Calculated properties

compound & symmetry & system & method & remark & result \\
\hline
hydroxylated α-Al2O3(0001), with 15.3 bridging OH per nm² & - & band of the symmetric C-H stretch of CH2 bonded to C and Si (one mode per cell) at the reacting site after the step O-H* + Si(nPr)Cl3 → O-Si(nPr)Cl2* + HCl, 1.4 nm² cell & DFT-PBEsol & not checked against measurements; the product may have lower forms; rough, from few k-points & infrared intensity (per cell, summed over both in-plane directions) 4.4 km/mol \\
subsurface interstitial N under the Al-terminated NiAl(100) surface & - & the most weakly bound atom of an adsorbed layer of 4.5 N atoms/nm² (3 per cell), with the others left on the surface, most stable site 2.15 to 4.3 Å deep & rev-vdW-DF2 & - & vibrational frequency of N in the fixed host (lowest of three modes) 437 cm⁻¹; vibrational frequency of N in the fixed host (middle of three modes) 459 cm⁻¹; vibrational frequency of N in the fixed host (highest of three modes) 646 cm⁻¹ \\
HfZrO4 & #7 & nitrogen dopant on an oxygen site neighboring a nitrogen dopant on an oxygen site, polar orthorhombic phase, Hf and Zr in alternate (001) planes, charge -1, spin 1/2, on the O site with 2 Hf and 1 Zr at a mean 2.11 Å and the O site with 2 Hf and 2 Zr at a mean 2.19 Å, about C1 symmetry, nucleus: O with 2 Zr at 2.02 to 2.22 Å and 1 Hf at 2.11 Å, 2.86 Å from the atom with the most spin & hybrid DFT (HSE06) & this charge is never the stable one & principal ¹⁷O hyperfine value (smallest in size) -5.61 MHz; principal ¹⁷O hyperfine value (middle in size) -5.69 MHz; principal ¹⁷O hyperfine value (largest in size) -16.7 MHz; core-polarization part of the isotropic ¹⁷O hyperfine coupling 2.84 MHz \\
a-Ga-Zn-O (cation ratio Ga:Zn = 2:1) & - & O atom (bonded to 1 Ga and 2 Zn; 3.60 Å from the defect) at an O vacancy (charge +2; the missing O was bonded to 2 Ga and 1 Zn; nearest metals Zn at 2.2 Å, Ga at 2.9 Å, Ga at 3.4 Å, Ga at 3.4 Å and Zn at 3.4 Å) & HSE06 on r²SCAN geometries & such values missed their lab check; a learned potential made the glass; includes a lasting rearrangement of the glass; the sign means little, as η is near 1 & quadrupole coupling C_Q of ¹⁷O 4.98 MHz \\
amorphous SiOₓ with x = 1.5 (modelled as Si44O66) & - & one triplet O2 molecule, at one cell's lowest site, centred 2.82 Å from the nearest atom of the undisturbed glass, closest contact O to O 2.83 Å, at rest & r²SCAN+rVV10 & the glass is a bond-switching model; the search can miss sites where the gas takes an electron or reacts & harmonic wavenumber of the guest with the glass held still (highest mode) 1540 cm-1; harmonic wavenumber of the guest with the glass held still (2nd highest mode) 200 cm-1; harmonic wavenumber of the guest with the glass held still (3rd highest mode) 120 cm-1; harmonic wavenumber of the guest with the glass held still (4th highest mode) 80 cm-1; harmonic wavenumber of the guest with the glass held still (5th highest mode) 70 cm-1; harmonic wavenumber of the guest with the glass held still (6th highest mode) 50 cm-1 \\
beta-Si3N4 & P63/m & interstitial Ir, charge +2, spin 1/2, about Ci symmetry, nucleus: Si with 4 N at 1.72 to 1.81 Å, 3.45 Å from the atom with the most spin, mean of 2 alike & hybrid DFT (HSE06) & - & net spin on the atom (in its Voronoi cell) 0.000 electrons \\
AlN & - & calcium dopant on an aluminum site neighboring an aluminum-site vacancy, spin magnetic moments of 1 and 0 μB in charge states +1 and 0, respectively & DD-r²SCAN & the same atoms are lower as another defect; such values missed their lab check & relaxation energy (charge +1, from the geometry of charge 0) 0.78 eV; Huang Rhys factor (charge +1, from the geometry of charge 0) 13; effective phonon energy (charge +1, along the +1/0 configuration coordinate) 50 meV; relaxation energy (charge 0, from the geometry of charge +1) 0.90 eV; Huang Rhys factor (charge 0, from the geometry of charge +1) 15; effective phonon energy (charge 0, along the +1/0 configuration coordinate) 53 meV \\
S vacancy decorated with 2 F atoms in the interfacial region of amorphous Al2O3 on monolayer MoS2 & - & 1.5 Å inside the MoS2 monolayer, measured from interface 1 & TASK & one site in one model; one charge is only metastable; includes a wider rearrangement of the stack; an unsure charge correction; its depth differs with its charge; the same calculation in HSE06 missed its lab check & transition level above valence band of monolayer MoS2 (-1/-2) 2.11 eV \\
gaseous Ru(allyl) & - & name: (allyl)ruthenium & binary-encounter-Bethe (BEB) theory on G0W0 levels//ωB97X-D3(BJ) & not checked against measurements & peak total electron-impact ionization cross section 17.7 Å²; electron energy at the peak of the ionization cross section 66 eV \\
monoclinic ZrO2 & #14 & selenium dopant on an oxygen site, charge -1, spin 1/2, on the O site with 3 Zr at a mean 2.09 Å, about C1 symmetry, nucleus: Zr with 7 O at 2.04 to 2.34 Å and 1 Se at 3.42 Å, 4.03 Å from the atom with the most spin & r²SCAN on HSE06 geometries & hardly checked against measurements for such a metal; much of the isotropic part may be the PAW potential's error; the isotropic part is numerically unsure by about 3 MHz; the orbital term is left out, and may be large; the isotropic part lacks core polarization; in a test radical the isotropic part was over 25% off the all-electron value & isotropic ⁹¹Zr hyperfine coupling a 3.21 MHz \\
a-In-Zn-O (cation ratio In:Zn = 1:2) & - & Zn atom (bonded to 4 O; 1.84 Å from the defect) at an O vacancy (charge +2; the missing O was bonded to 1 In and 3 Zn; nearest metals Zn at 1.8 Å, In at 2.5 Å, Zn at 2.5 Å, Zn at 2.6 Å and In at 3.3 Å) & LAK on r²SCAN geometries & such values missed their lab check; a learned potential made the glass; includes a lasting rearrangement of the glass & quadrupole coupling C_Q of ⁶⁷Zn 23.1 MHz \\
amorphous In-Ga-Zn-O (In:Ga:Zn = 3:2:1) & - & O atom (bonded to 1 In and 2 Ga; 3.16 Å from the defect) at an O vacancy (charge +2; the missing O was bonded to 1 In and 2 Ga; nearest metals In at 2.2 Å, Ga at 2.4 Å, Ga at 3.2 Å, In at 3.7 Å and Ga at 3.8 Å) & HSE06 on r²SCAN geometries & such values missed their lab check; a learned potential made the glass & quadrupole coupling C_Q of ¹⁷O 3.92 MHz \\
4H-SiC & #186 & silver dopant on a silicon site, 4H polytype, charge -2, spin 1/2, on the hexagonal site of Si, about C1 symmetry, nucleus: C with 4 Si at 1.87 to 1.90 Å, 6.35 Å from the atom with the most spin & r²SCAN on HSE06 geometries & in a test radical the isotropic part was over 25% off the all-electron value & isotropic ¹³C hyperfine coupling a 16.0 MHz; axial ¹³C hyperfine coupling b (A∥ = a + 2b) 5.66 MHz \\
RhSi & Pnma & interstitial Cd & optB86b-vdW on r²SCAN geometries & not checked against measurements; it pushes an atom of Rh off its site & solution energy (against bulk Cd) 3.93 eV \\
clean InP(110) surface after uptake of 12.2 I atoms/nm² & - & 1.47 nm² surface cell & r²SCAN+rVV10 & a lower structure may exist; a rebuilt layer, which a real surface needn't reach; from a provisional projection & mean I-In ICOHP (added I bonded to 2 In, with at least one of those over 0.6 Å above it) -3.11 eV; mean I-In bond order ICOBI (added I bonded to 2 In, with at least one of those over 0.6 Å above it) 0.56 \\
monolayer α-In2Se3-type Al2SeTe2 whose planes run Se, Al, Te, Al, Te from the bottom & - & the polar form is the one with its fourfold metal below, in a form with sixfold metals and the middle anion off-centre, on its own relaxed lattice & DFT (r2SCAN) & not checked against measurements & energy relative to the polar form 114.04 meV per 5-atom cell \\